First-principles data

Q: What does DFT (PBEsol) give for Pb2ZrTiO6 (Fm-3m)?
A: The average volume per atom is 13.1 A^3/atom.